DFT results

With r²SCAN+rVV10, we obtain for AlN in the NaCl (B1) structure containing 4.17% ytterbium on the metal sites (stress-free, one quasi-random Al46Yb2N48 cell) (remark: this method missed its lab check) an energy relative to the wurtzite phase of 317.1 meV per formula unit.

Calculations on GaN:Y (33.3 cat%), layered hexagonal structure with the layers fixed flat (stress-free, one quasi-random Ga32Y16N48 cell) with HSE06 on r²SCAN+rVV10 geometries (remark: not checked against measurements) yield an energy relative to the wurtzite phase of 252.8 meV per formula unit.

With HSE06 on r²SCAN+rVV10 geometries, we obtain for sphalerite-type GaN with Ca and Ta occupying 16.7% and 8.33% of the cation sublattice, respectively (stress-free, one quasi-random Ga36Ca8Ta4N48 cell) (remark: not checked against measurements) an energy relative to the wurtzite phase of 95.6 meV per formula unit.

With DFT (LDA), we obtain for rock-salt Al0.75Sc0.25N with 6.25% Hf substitution and 2.08% compensating cation vacancies (both per cation site) (stress-free, one quasi-random Al32Sc12Hf3N48 cell) (remark: the same calculation in r2SCAN+rVV10 missed its lab check) an energy relative to the wurtzite phase of 14.4 meV per formula unit.

Calculations on AlN:B (25 cat%), layered hexagonal structure with the layers fixed flat (stress-free, one quasi-random Al36B12N48 cell) with HSE06 on r²SCAN+rVV10 geometries (remark: not checked against measurements) yield an energy relative to the wurtzite phase of 293.8 meV per formula unit.

Calculations on Al0.75Sc0.25N:Y (8.33 cat%), layered hexagonal structure with the layers fixed flat (stress-free, one quasi-random Al32Sc12Y4N48 cell) with DFT (PBEsol) (remark: not checked against measurements) yield an energy relative to the wurtzite phase of 84.7 meV per formula unit.

Calculations on rock salt Ga0.75Sc0.25N with Lu on 8.33% of the cation sites (stress-free, one quasi-random Ga32Sc12Lu4N48 cell) with r²SCAN+rVV10 (remark: this method missed its lab check) yield an energy relative to the wurtzite phase of 380.4 meV per formula unit.

Calculations on AlN in the NaCl (B1) structure containing 8.33% lanthanum on the metal sites (stress-free, one quasi-random Al44La4N48 cell) with DFT (LDA) (remark: the same calculation in r2SCAN+rVV10 missed its lab check) yield an energy relative to the wurtzite phase of 339.5 meV per formula unit.

Calculations on Al0.67Sc0.33N in the NaCl (B1) structure containing 2.08% gadolinium on the metal sites (stress-free, one quasi-random Al31Sc16GdN48 cell) with r²SCAN+rVV10 (remark: this method missed its lab check) yield an energy relative to the wurtzite phase of 124.7 meV per formula unit.

With HSE06 on r²SCAN+rVV10 geometries, we obtain for Mg+Ta co-substituted rocksalt AlN (cation-site fractions: 16.7% Mg, 8.33% Ta) (stress-free, one quasi-random Al36Mg8Ta4N48 cell) (remark: the same calculation in r2SCAN+rVV10 missed its lab check) an energy relative to the wurtzite phase of 183.4 meV per formula unit.

Calculations on rock salt GaN with Mg on 4.17% of the cation sites and Hf on 4.17% of the cation sites (stress-free, one quasi-random Ga44Mg2Hf2N48 cell) with r²SCAN+rVV10 (remark: this method missed its lab check) yield an energy relative to the wurtzite phase of 758.6 meV per formula unit.

With r²SCAN+rVV10, we obtain for zinc blende GaN doped with 41.7% Er on the cation sites (stress-free, one quasi-random Ga28Er20N48 cell) (remark: not checked against measurements) an energy relative to the wurtzite phase of 78.7 meV per formula unit.